First-principles data

compound, symmetry, system, theory, remark, result
non-crystalline In-Ga oxide of metal composition In:Ga = 1:2, -, "O atom (neighbours Ga at 1.88 Å (which has 4 O), Ga at 1.90 Å (4 O), Ga at 1.91 Å (4 O); 2.08 Å from the defect) at an O vacancy (charge +2; the missing O was bonded to 3 Ga; nearest metals Ga at 2.0 Å, Ga at 2.1 Å, Ga at 2.2 Å, In at 3.2 Å and Ga at 3.7 Å)", LAK on r2SCAN geometries, such values missed their lab check; a learned potential made the glass; includes a lasting rearrangement of the glass, ¹⁷O quadrupolar coupling constant C_Q 6.56 MHz; electric-field-gradient (EFG) asymmetry η 0.27
ordered Hf0.5Zr0.5O2, "Pc, monoclinic", "Ta-N pair (Ta_Hf–N_O), polar orthorhombic phase, Hf and Zr in alternate (001) planes, charge +1, spin 1/2, on the O site with 2 Hf and 1 Zr at a mean 2.11 Å, about C1 symmetry, nucleus: O with 1 Ta at 2.07 Å, 1 Hf at 2.08 Å and 1 Zr at 2.20 Å, 2.64 Å from the atom with the most spin", HSE06 hybrid DFT, this charge is never the stable one, net p-electron spin within the atom's projector augmented-wave sphere 0.031 electrons
Ru(0001)-(1×1)-H with H in all fcc hollows, -, "N atom (in a molecule with no bond to the surface; bonded to 2 C and Si) of intact adsorbed SiMe3(NMe2), adsorbed at an areal density of 0.99/nm²", RPBE ΔSCF on r2SCAN+rVV10 geometries, not checked against measurements; the hole is probably overscreened in this small cell, "core-level N 1s binding-energy shift (relative to N bonded to 2 C and Si in gaseous SiMe3(NMe2), after adding the adsorbate-free surface's work function) -0.95 eV"
molecular N2 at an interstitial site in a-Ga-Zn-O (Ga:Zn atomic ratio 1:1), -, "next to a void, where at charge 0 it settles as molecular N2, one N forming a 2.33 Å bond to Zn and the other lacking metal bonds, Fermi level at the bottom of the conduction band, N2 gas as the reference state", r2SCAN meta-GGA, a learned potential made the glass; not checked against measurements; without dispersion; one site in one model, ΔE_f (charge 0) 0.77 eV
MoO2Br adsorbed on Mo(110) with an O precoverage of 10.7 nm⁻², -, supercell area of 1.12 nm², rev-vdW-DF2, "the layer rearranges into a higher form than its reference, and a lower one may exist; the layer has a lower arrangement that the search missed", nearest-neighbour Br_ads–Mo_surf distance 2.85 Å
low-cristobalite SiO2(101) (single-silanol coverage: 4.9 nm⁻²), -, "band of the O-H stretch of weakly hydrogen-bonded OH bonded to Si (the lower in wavenumber of 2 such; one mode per cell) at the reacting site before the step O-H* + RuCp2 → O-Ru(C5H5)* + CpH, 1.6 nm² surface cell", r2SCAN+rVV10, such values missed their lab check in r2SCAN+rVV10, ν̃_harm 3697 1/cm; harmonic wavenumber after deuteration (H → D) 2693 1/cm
5 Ti(CH3)Cl3 (g) + 11 Si2H6 (g) → Ti5Si3 (s) + 15 SiH3Cl (g) + 4 SiH4 (g) + 5 CH4 (g), -, -, rev-vdW-DF2, "this method missed its lab check, putting depositions too far uphill", "reaction energy (electronic) -4.72 eV; Gibbs reaction energy at 200 °C, all gases at 1 bar each -7.86 eV; Gibbs reaction energy at 300 °C, all gases at 1 bar each -8.56 eV; Gibbs reaction energy at 400 °C, all gases at 1 bar each -9.22 eV"
Si2N2O (disilicon dinitride oxide), -, "N primary knock-on atom (PKA), sinoite phase, lattice parameters c < b < a, knock-on atom bound to 3 Si, supercell of 200 atoms at 0 K, launched with 20.6 eV in the [0.24 -0.08 -1] direction, 35° from head-on toward a bonded neighbour, Si atom 1.4 Å ahead and 1.0 Å off the launch line, single run", RPBE on r2SCAN geometries, not checked against measurements, max. PE over trajectory frames (perfect lattice taken as zero) 15.91 eV
"second transition state in the aqueous cleavage of the Zn-O bond of Zn(OH)(H2O)2-OIn(OH)2(H2O) (a cluster model of an oxide of In, Ga, Zn or Sn, such as IGZO or ITO) by HF", -, "3 further explicit waters, etchant at 1 mol/L, a path on which the metal first binds the new group; at this point: Zn-O forms and Zn-O breaks", B3LYP-D4/C-PCM, -, interatomic distance r(Zn-O) for the bond to the departing group 2.556 Å; magnitude of the unstable-mode frequency 98 1/cm; forming Zn–O bond distance 2.105 Å; angle of the bond being formed to the leaving-group bond 66 degrees
amorphous In-Ga-Zn oxide (In:Ga:Zn = 1:3:2), -, "O atom (bonded to 2 Ga and 2 Zn at 1.91 to 2.12 Å), defect-free, quenched sample 6", HSE06 on r2SCAN geometries, "such values missed their lab check; a learned potential made the glass; the sign means little, as η is near 1", ¹⁷O quadrupolar coupling constant C_Q 3.10 MHz
bimolecular gas-phase exchange WOF4 + Al(CH3)2Cl → WOClF3 + Al(CH3)2F, -, -, ωB97X-D3(BJ), -, "d(W-F) for the reacting bond of reactant 1 1.85 Å; first-reactant Mayer bond order for the W–F bond that undergoes reaction 1.02; Hirshfeld charge of W in the first reactant 1.01 e; bond distance d(Al–Cl) (reactant 2, reacting bond) 2.11 Å; Al-Cl Mayer BO (reacting bond, reactant 2) 1.14; net atomic charge of Al in the second reactant from Hirshfeld analysis 0.58 e"
the aqueous cleavage of the Si-N bond of Si(NHSiH3)2(NH2)-NH2 (a cluster model of silicon nitride) by F⁻ with NH4⁺, -, "3 further explicit waters, etchant at 1 mol/L, its parts already together, associative path", ωB97M-V/SMD//B3LYP-D4, this method missed its lab check; ωB97M-V's Si-N barriers are far below those from measured etch rates, activation free energy at 25 °C (largest rise from the reactants or any earlier minimum) 42.2 kJ/mol; base-10 logarithm of the per-bond Eyring rate in s⁻¹ at 25 °C and a pre-associated etchant concentration of 1 mol L⁻¹ 5.4
zinc-blende GaAs, F-43m, "Ag on Ga's site, net spin 1 μB at charge -1 and 0 μB at charge -2", HISS, "from an extrapolated curve; such barriers missed their lab check, and real ones can be far lower", "hole capture barrier E_b (classical, CCD, initial charge state q = -2) 0.68 eV"
RhCl on Si-terminated MnP-type RhSi(011) (cell axes b < a < c) pre-covered with 15.2 Si/nm², -, supercell area of 1.58 nm², optB88-vdW//rev-vdW-DF2, the same calculation in rev-vdW-DF2 missed its lab check on clean surfaces; the surface itself rearranges, "E_f [reference phases: Rh(s), HCl(g), H2(g)] -1.80 eV"
gaseous B(CF3)3, -, name: tris(trifluoromethyl)borane, binary-encounter-Bethe (BEB) theory on Hartree-Fock orbitals with an ωB97M-V threshold, this method missed its lab check; its ionization threshold is unsure, peak total electron-impact ionisation cross-section 13.4 Å²
MgO (magnesium oxide), -, "N-Al pair (N_O–Al_Mg), charge +1, spin 1/2, about C2v symmetry, nucleus: N with 1 Al at 1.98 Å and 5 Mg at 2.15 to 2.24 Å, part of the defect and with the most spin", r2SCAN on HSE06 geometries, in a test radical the isotropic part was over 25% off the all-electron value, ¹⁴N isotropic hyperfine coupling constant 36.3 MHz; ¹⁴N anisotropic hyperfine constant b (A∥ = a + 2b) 35.4 MHz